Computed values

Q: What does r2SCAN+D3(BJ) give for C2H4Sb4 (space group P21/c) (+1% biaxial strain in the (010) plane)?
A: The a-axis lattice constant is 3.658 angstrom, the b-axis lattice constant is 16.41 angstrom, the cell length c is 12.45 angstrom, the density is 4.722 g/cm³, the mean nearest-neighbour (NN) spacing is 1.909 angstrom and the shortest bond length from C to its first coordination sphere is 2.140 angstrom.

Task: estimate the DFT (r2SCAN) result for Cu4ZnHgSn2Se6Te2 (space group Cm) (-3% uniaxial strain along [010]).
Answer: a-axis lattice constant 11.90 angstrom, b-axis lattice constant 8.042 angstrom, cell length c 8.345 angstrom, density 6.181 g/cm³, mean nearest-neighbour (NN) spacing 2.472 angstrom and shortest bond length from Sn to its first coordination sphere 2.569 angstrom